Simulation summary

Formula  System  Theory  Remark  Result
tetragonal P42/nmc Hf0.5Zr0.5O2 with Ba substituting 6.25% of the cation sites and charge-compensating vacancies on 3.12% of the O sites  on a (001) polar-phase template at -2% epitaxial strain, in its own energetically favored orientation, one Hf15Zr15Ba2O62 quasirandom configuration  r²SCAN+rVV10  the tetragonal cell is distorted, and is tetragonal only on average  effective coordination number of O 3.3; mean bond length of O 2.136 Å
transition state in the aqueous oxidation of the Ge-H bond of Ge(GeH3)(OH)2-H (a cluster model of germanium) by H2O2  3 further explicit waters, etchant at 1 mol/L, one-step oxidation; at this point: Ge-O forms, H-O forms, Ge-H breaks, O-O breaks and 4 H transfers  B3LYP-D4/C-PCM  -  Ge-H distance (bond to the leaving group) 1.675 Å; magnitude of the imaginary frequency 932 cm-1; Ge-O distance (forming bond) 2.917 Å; angle between the forming bond and the bond to the leaving group 14 degrees